DFT results

Q: What does DFT (r2SCAN) give for the (110) facet of orthorhombic CaLaNiCu [Amm2] (t$_{film}$ = 8.5 Å)?
A: The mean nearest-neighbor separation is 2.649 Å, the film thickness measured between the outermost atomic centers is 7.219 Å and the minimum atomic pair distance r$_{min}$ is 2.442 Å.